Simulation summary

compound, symmetry, case, functional, remark, heat of solution at saturation [eV], change of volume [Å³ per solute atom], solute moment [μB]
TaPd, P4/nmm, manganese dissolved at low concentration, r2SCAN meta-GGA, it replaces Ta, 0.67, -2.4, 4.0